Calculated properties

r2SCAN meta-GGA run on Ca5Pa3N8 in R-3m finished: average partial charge on calcium by Bader partitioning = 1.44 e, average partial charge on protactinium by Bader partitioning = 2.41 e, average partial charge on nitrogen by Bader partitioning = -1.80 e
r2SCAN meta-GGA run on Rb2NaCdF6 in Fm-3m finished: average partial charge on rubidium by Bader partitioning = 0.91 e, average partial charge on sodium by Bader partitioning = 0.90 e, average partial charge on cadmium by Bader partitioning = 1.63 e, average partial charge on fluorine by Bader partitioning = -0.72 e
r2SCAN meta-GGA run on PdAgZn3 in P21/m finished: average partial charge on palladium by Bader partitioning = -0.60 e, average partial charge on silver by Bader partitioning = -0.26 e, average partial charge on zinc by Bader partitioning = 0.29 e
r2SCAN meta-GGA run on arsenopyrite-type OsAsS finished: average partial charge on osmium by Bader partitioning = 0.37 e, average partial charge on arsenic by Bader partitioning = 0.15 e, average partial charge on sulfur by Bader partitioning = -0.52 e
r2SCAN meta-GGA run on Hg3Rb6F14 in P3, trigonal finished: average partial charge on rubidium by Bader partitioning = 0.92 e, average partial charge on mercury by Bader partitioning = 1.40 e, average partial charge on fluorine by Bader partitioning = -0.69 e
r2SCAN meta-GGA run on Ba2CoIrGa6 in R-3m finished: average partial charge on barium by Bader partitioning = 1.13 e, average partial charge on cobalt by Bader partitioning = -0.62 e, average partial charge on iridium by Bader partitioning = -1.41 e, average partial charge on gallium by Bader partitioning = -0.04 e
r2SCAN meta-GGA run on Mg4AgIn7 in C2/m finished: average partial charge on magnesium by Bader partitioning = 1.42 e, average partial charge on silver by Bader partitioning = -0.64 e, average partial charge on indium by Bader partitioning = -0.72 e
r2SCAN meta-GGA run on Ni7Zr2 in C2/m, monoclinic finished: average partial charge on zirconium by Bader partitioning = 1.63 e, average partial charge on nickel by Bader partitioning = -0.47 e